Computed values

DFT-r2SCAN gives Pt on Ti's site in tetragonal PbTiO3 [P4mm] a nearest-neighbour Pt–O distance, charge state +1 of 1.88 Å, an off-center distance of the Pt dopant, charge state +1 of 0.37 Å, a nearest-neighbour Pt–O distance, charge state 0 of 1.97 Å, an off-center distance of the Pt dopant, charge state 0 of 0.35 Å, a nearest-neighbour Pt–O distance, charge state -2 of 2.00 Å and an off-center distance of the Pt dopant, charge state -2 of 0.24 Å. DFT-HSE06 gives Pt(Ti) in rhombohedral BaTiO3 [R3m, No. 160] a nearest-neighbour Pt–O distance, charge state +4 of 1.88 Å, an off-center distance of the Pt dopant, charge state +4 of 0.18 Å, a nearest-neighbour Pt–O distance, charge state +2 of 1.88 Å, an off-center distance of the Pt dopant, charge state +2 of 0.20 Å, a nearest-neighbour Pt–O distance, charge state +1 of 1.94 Å and an off-center distance of the Pt dopant, charge state +1 of 0.19 Å. DD-RSH-CAM predicts that Pt(Sr) in tausonite (SrTiO3) (remark: this charge state isn't settled) has a nearest-neighbour Pt–O distance, charge state 0 of 2.01 Å and an off-center distance of the Pt dopant, charge state 0 of 1.59 Å.